{"formula": "gaseous Hf(OEt)3⁻", "case": "anion of: triethoxohafnium", "xc": "ωB97M-V//ωB97X-D3(BJ)", "ground-state spin multiplicity": 1}
{"formula": "clean Cu(111)", "case": "reaction HfCp(NMe2)3 → Hf(C5H5)(NMe2)2* + NMe2* (HfCp(NMe2)3 = (cyclopentadienyl)tris(dimethylamido)hafnium) at a full inhibitor layer of CF3COOH (bound by CF3COOH → C2O2F3* + ½ H2; 6.1 per nm²), 1.48 nm² cell, gas at 10 Pa", "xc": "transition-state theory on r2SCAN+rVV10", "remark": "not checked against measurements; a lower path may exist; from a constrained structure, not a true saddle; the adsorbed precursor is ionized, so this holds only at about one per cell; the inhibitors move aside, over an unknown barrier; with estimated vibrations", "log10 of the prefactor of the reaction from the adsorbed state in s⁻¹ (250 °C)": 9.8, "log10 of the rate constant of the reaction from the adsorbed state in s⁻¹ (250 °C)": -45.2}
{"formula": "reaction W(CH3NCH2)* → W* + CH3NCH2* on Si-terminated tetragonal WSi2(112)", "xc": "r2SCAN+rVV10//rev-vdW-DF2", "remark": "the same calculation in rev-vdW-DF2 missed its lab check; an earlier saddle may be higher", "activation barrier from the adsorbed reactant [eV]": 1.65}
{"formula": "isolated neutral Ca–Se diatomic system", "case": "lowest electronic state found, relative to the separate atoms", "xc": "scalar-relativistic MP2", "remark": "not checked against measurements", "interaction energy (1.6 Å apart) [eV]": 10.34, "interaction energy (1.8 Å apart) [eV]": 2.880, "interaction energy (2 Å apart) [eV]": -0.843, "interaction energy (2.2 Å apart) [eV]": -2.470}
{"formula": "Sn(NMe2)4 adsorbed on bare Pt(111)", "case": "coverage 0.94 per nm², intact", "xc": "vdW-DF2", "remark": "the same calculation in r2SCAN+rVV10 missed its lab check; partly dissociated, with a bond stretched by over 18%", "adsorption energy (negative if bound) [eV]": -2.93}
{"formula": "amorphous indium gallium zinc oxide with an atomic ratio of In:Ga:Zn = 3:1:1", "case": "O atom (neighbours Ga at 1.94 Å (which has 4 O), In at 2.07 Å (4 O), In at 2.19 Å (6 O), In at 2.30 Å (6 O)), defect-free, quenched sample 2, 1 eV broadening, energy scale calibrated to ZnO's measured peak", "xc": "r2SCAN with a full core hole", "remark": "such values missed their lab check; a learned potential made the glass", "onset of the O K-edge absorption (where the cross-section reaches 0.25 Mb) [eV]": 532.09, "centroid of the O K-edge absorption (over 528 to 548 eV) [eV]": 538.33, "peak energy of the O K-edge absorption (1st of 2 peaks) [eV]": 534.7, "peak energy of the O K-edge absorption (2nd of 2 peaks) [eV]": 537.2}
{"formula": "a-HfO2 with a surface OH coverage of 6.7 per nm²", "case": "reaction O-H* + HfCl4 → O-HfCl3* + HCl at a full inhibitor layer of methanesulfonic acid (bound by MeSO3H + OH* → CH3SO3* + H2O; 4.2 per nm²), less one molecule per cell,, 1.19 nm² cell, gas at 10 Pa", "xc": "transition-state theory on rev-vdW-DF2//r2SCAN+rVV10", "remark": "not checked against measurements; one patch of a glass that a learned potential made; the reference layer relaxed to a lower form; with estimated vibrations", "Arrhenius activation energy of the reaction from the adsorbed state (250 °C) [eV]": 0.70, "log10 of the rate constant of the reaction from the adsorbed state in s⁻¹ (250 °C)": 6.3, "log10 of the reaction probability per collision (250 °C)": -2.5}
{"formula": "amorphous In2O3", "case": "O atom (neighbours In at 2.05 Å (which has 4 O), In at 2.07 Å (5 O), In at 2.08 Å (5 O)), defect-free, quenched sample 2, 1 eV broadening, energy scale calibrated to ZnO's measured peak", "xc": "r2SCAN with a full core hole", "remark": "not checked against measurements; a learned potential made the glass", "peak cross-section of the O K-edge absorption (1st of 4 peaks) [Mb]": 0.86, "peak cross-section of the O K-edge absorption (2nd of 4 peaks) [Mb]": 0.70, "peak cross-section of the O K-edge absorption (3rd of 4 peaks) [Mb]": 0.76, "peak cross-section of the O K-edge absorption (4th of 4 peaks) [Mb]": 0.37}
{"formula": "reaction tmeda* → CH3N(CH3)CH2CHN(CH3)CH3* + H* on Co(0001)", "case": "tmeda: tetramethylethylenediamine", "xc": "r2SCAN+rVV10//rev-vdW-DF2", "remark": "the same calculation in rev-vdW-DF2 missed its lab check", "activation barrier from the adsorbed reactant [eV]": 0.74, "energy of the transition state relative to the gas-phase reactant [eV]": -1.05}
{"formula": "AlMe2Cl adsorbed on fluorinated bixbyite Y2O3(111), with 3.1 bridging F per nm²", "case": "coverage 0.52 per nm², intact", "xc": "r2SCAN+rVV10", "shortest bond from adsorbate Cl to surface Y [Å]": 2.80, "shortest bond from adsorbate Al to surface O [Å]": 1.79, "largest change in Al-Cl bond length on adsorption [Å]": 0.201, "largest change in Al-C bond length on adsorption [Å]": 0.038}
{"formula": "wurtzite-type Ga0.75Sc0.25N with lanthanum substituted on 8.33% of the cation sites", "case": "stress-free, one quasi-random Ga32Sc12La4N48 cell", "xc": "r2SCAN+rVV10", "effective coordination number of N": 3.7, "mean bond length of N [Å]": 1.999}
{"formula": "gaseous PbCl⁻", "case": "triplet, anion of: lead monochloride", "xc": "ωB97M-V//ωB97X-D3(BJ)", "remark": "the singlet is spin-contaminated, so the true gap is probably about twice this", "electronic energy of the singlet relative to the triplet [eV]": 0.18}
{"formula": "amorphous indium-zinc oxide (1:1 In:Zn)", "case": "In atom (bonded to 5 O; 3.13 Å from the defect) at an O vacancy (charge 0; the missing O was bonded to 2 In and 1 Zn; nearest metals In at 1.7 Å, Zn at 2.0 Å, In at 2.2 Å, In at 3.1 Å and Zn at 3.8 Å)", "xc": "LAK on r2SCAN geometries", "remark": "such values missed their lab check, which had only other elements; a learned potential made the glass", "quadrupole coupling C_Q of ¹¹⁵In [MHz]": -245}
{"formula": "β-phase Si3N4(0001) with surface group densities of 6.0 nm⁻² (NH2) and 6.0 nm⁻² (NH)", "case": "reaction N-H* + MoCl5 → N-MoCl4* + HCl (first ligand exchange), 1.50 nm² cell", "xc": "RPBE//r2SCAN+rVV10", "remark": "not checked against measurements; includes a rearrangement after desorption; other bonds change too", "desorption energy of the gaseous product [eV]": -1.35}
{"formula": "clean W(110)", "case": "tetrakis(ethylmethylamido)hafnium adsorbed on a full inhibitor layer of aniline (bound by aniline → C6H6N* + ½ H2; 2.0 per nm²), less one molecule per cell,, 1.48 nm² cell, gas at 10 Pa", "xc": "transition-state theory on r2SCAN+rVV10", "remark": "not checked against measurements; with estimated vibrations", "log10 of the equilibrium fractional coverage by the intact molecule, ignoring reactions (250 °C)": 0.0}
{"formula": "wurtzite beryllium monoxide", "sg": "P63mc", "case": "P_O", "xc": "DFT (r2SCAN)", "local moment on the P atom (charge 0, in its PAW sphere) [μB]": 0.35}
{"formula": "solid Si4O4Cl8 (SMILES Cl[Si]1(Cl)O[Si](Cl)(Cl)O[Si](Cl)(Cl)O[Si](Cl)(Cl)O1)", "case": "molecular crystal, space group P-1, 1 formula unit per primitive cell", "xc": "r2SCAN+rVV10//rev-vdW-DF2", "remark": "the same calculation in rev-vdW-DF2 missed its lab check on differences between like compounds; melting and decomposition are ignored; a very soft mode may overstate the entropy and pressure", "log10 of the vapor pressure in Pa (25 °C)": -0.8, "log10 of the vapor pressure in Pa (75 °C)": 1.9, "log10 of the vapor pressure in Pa (125 °C)": 3.9, "sublimation temperature at a vapor pressure of 1 Torr [K]": 354}
{"formula": "gas-phase dissociation TaO(OMe)3⁺ → Ta(OMe)3⁺ + O", "xc": "ωB97M-V//ωB97X-D3(BJ)", "remark": "not checked against measurements", "dissociation energy at 0 K [eV]": 4.25}
{"formula": "the gas-phase ligand exchange WF6 + AlCl3 → WClF5 + AlCl2F", "xc": "transition-state theory with Eckart tunneling on ωB97M-V//ωB97X-D3(BJ)", "remark": "not checked against measurements; a lower saddle may exist", "log10 of the rate constant in cm³ molecule⁻¹ s⁻¹ (100 °C, high-pressure limit)": -20.4, "log10 of the rate constant in cm³ molecule⁻¹ s⁻¹ (200 °C, high-pressure limit)": -19.3, "log10 of the rate constant in cm³ molecule⁻¹ s⁻¹ (300 °C, high-pressure limit)": -18.5, "log10 of the rate constant in cm³ molecule⁻¹ s⁻¹ (400 °C, high-pressure limit)": -17.9}
{"formula": "aqueous conversion of [La(C2H6O7P2)(H2O)6]⁺ (square antiprismatic, singlet, ligand bound by 2 phosphoryl O, protonated at alcohol O and phosphoryl O ×2) to [La(C2H6O7P2)(H2O)5]⁺ (capped octahedral, singlet, ligand bound by 2 phosphoryl O, protonated at alcohol O and phosphoryl O ×2)", "case": "balanced by liquid water; ligand, in any protonation state: 1-hydroxyethane-1,1-diphosphonate", "xc": "r2SCAN-D4/SMD//B3LYP-D4 with no outer waters", "remark": "not checked against measurements", "standard Gibbs energy change at 25 °C [kJ/mol]": 1.2}
{"formula": "cleavage of the Fe(CO)3–CO bond in gas-phase Fe(CO)4", "xc": "CCSD(T)//ωB97X-D3(BJ)", "remark": "not checked against measurements; a ground state's spin is unsure; spin-contaminated", "bond dissociation energy at 0 K [eV]": 1.60}
{"formula": "amorphous In-Ga-Zn oxide (In:Ga:Zn = 4:2:3)", "case": "Zn atom (bonded to 5 O at 1.99 to 2.14 Å), defect-free, quenched sample 1", "xc": "LAK on r2SCAN geometries", "remark": "such values missed their lab check; a learned potential made the glass", "quadrupole coupling C_Q of ⁶⁷Zn [MHz]": -10.3}
{"formula": "rupture of the Si–N linkage upon HF2⁻ attack on Si(NHSiH3)(NH2)2–NHSiH3 (a molecular model of silicon nitride) in aqueous media", "case": "3 further explicit waters, etchant at 1 mol/L, an alternative to the lowest path found, associative path", "xc": "LC-ωPBE-D3(BJ)/SMD//B3LYP-D4", "remark": "this method missed its lab check; ωB97M-V's Si-N barriers are far below those from measured etch rates", "Gibbs energy barrier at 25 °C (largest rise from the reactants or any minimum reached first) [kJ/mol]": 69.2}
{"formula": "gas-phase reaction RuCp2 + Si(OH)3(Si(OH)3) → Ru(Si(OH)3)Cp + Si(OH)3(cyclo[CHCHCHCHCH])", "case": "second reactant: a molecular model of an oxygen vacancy, which is an Si-Si bond; surface modeled: silica", "xc": "r2SCAN-D4//ωB97X-D3(BJ)", "remark": "not checked against measurements", "transition-state enthalpy at 298 K (relative to the separated reactants, singlet path, step 2 of 2) [kJ/mol]": 116.8}
{"formula": "a-SiO2 with a surface OH coverage of 4.1 per nm²", "case": "(cyclopentadienyl)tris(dimethylamido)hafnium adsorbed on a full inhibitor layer of butanoic acid (bound by nPrCOOH + OH* → C4H7O2* + H2O; 3.4 per nm²), 1.45 nm² cell", "xc": "transition-state theory on r2SCAN+rVV10", "remark": "not checked against measurements; one patch of a glass that a learned potential made; the slab has a lower form; with estimated vibrations", "Arrhenius activation energy of molecular desorption (250 °C) [eV]": 0.73, "log10 of the prefactor of molecular desorption in s⁻¹ (250 °C)": 19.1, "log10 of the rate constant of molecular desorption in s⁻¹ (150 °C)": 10.4, "log10 of the rate constant of molecular desorption in s⁻¹ (250 °C)": 12.1}
{"formula": "F atom loss from gaseous SnF(OH) to form Sn(OH)", "xc": "ωB97M-V//ωB97X-D3(BJ)", "remark": "not checked against measurements", "bond dissociation energy at 0 K [eV]": 5.32}
{"formula": "the gas-phase dissociation AuMe(C2H4) → Au(C2H4) + CH3", "xc": "r2SCAN-D4//ωB97X-D3(BJ)", "remark": "not checked against measurements", "bond dissociation energy at 0 K [eV]": 3.20}
{"formula": "HCl* + O* → OH* + Cl* on the mixed cobalt–silicon-terminated (110) surface of CoSi2", "xc": "optB88-vdW//rev-vdW-DF2", "remark": "not checked against measurements", "reaction energy (each species adsorbed separately) [eV]": -0.46}
{"formula": "4H-carborundum", "sg": "P63mc", "case": "Fe_Si, 4H polytype, charge +2, spin 1, on the hexagonal site of Si, about C3v symmetry, nucleus: Si with 4 C at 1.87 to 1.93 Å, 3.11 Å from the atom with the most spin, mean of 3 alike", "xc": "DD-PBE0 on HSE06 geometries", "remark": "may be spin-contaminated; the isotropic part lacks core polarization", "isotropic ²⁹Si hyperfine coupling a [MHz]": -6.96, "axial ²⁹Si hyperfine coupling b (A∥ = a + 2b) [MHz]": -1.34}
{"formula": "the gas-phase dissociative ionization e⁻ + Hf(OMe)4(NCMe) → Hf(OMe)3(NCMe)⁺ + OCH3 + 2 e⁻", "case": "NCMe: acetonitrile", "xc": "PBE0-D3(BJ)//ωB97X-D3(BJ)", "remark": "not checked against measurements", "thermochemical threshold energy at 0 K [eV]": 8.64}
{"formula": "single adsorbed Ru atom on Ru(0001) surface-alloyed with Pt to 25% of the top layer", "xc": "transition-state theory on PBEsol with r2SCAN+rVV10's prefactor", "remark": "not checked against measurements; the added element's arrangement is assumed", "rate per path of hopping in the easiest direction (25 °C) [s⁻¹]": 2.5e-07, "rate per path of hopping in the easiest direction (100 °C) [s⁻¹]": 0.0019, "rate per path of hopping in the easiest direction (250 °C) [s⁻¹]": 51, "rate per path of hopping in the easiest direction (400 °C) [s⁻¹]": 14000}
{"formula": "AlN(10-10)-supported Mo_4 cluster (bare support)", "case": "lowest heaped or upright form", "xc": "r2SCAN+rVV10", "shortest Mo-Mo distance within the cluster [Å]": 2.10, "shortest distance to a surface N atom [Å]": 2.26, "net Bader charge on the cluster [e]": 0.16, "net Hirshfeld spin moment on the cluster [μB]": 0.0, "adhesion energy against the free cluster frozen in this shape (positive if bound) [eV]": 6.99}